At the r²SCAN level, the Ti_Hf defect in o-hafnia in Pca2₁, #29 (spin magnetic moments of 2 and 1 μB in charge states +2 and +1, respectively) (remark: the same atoms are lower as another defect; one charge would lose its carrier to a band) shows a mass-weighted displacement ΔQ between the charge states (+2/+1) of 2.84 amu^½ Å and a largest displacement of an atom between the charge states (+2/+1) of 0.14 Å.